Rb3LuNb2O8 (P-3m1), (0001) slab by r2SCAN -> VBM depth below vacuum 6.39 eV
ordered In0.5Al0.5N (Pna2_1), (100) slab by r2SCAN -> VBM depth below vacuum 5.38 eV
Sr2SiB2O7 (P-42_1m), (201) slab by r2SCAN -> VBM depth below vacuum 5.89 eV
Tl2Ge2O7 (P2_1/c), (100) slab by r2SCAN -> VBM depth below vacuum 7.68 eV
GaAs, (110) slab by r2SCAN -> VBM depth below vacuum 5.15 eV [expt.: ionisation energy 5.5 eV (zinc blende, single crystal, (110) face, cleaved in UHV)]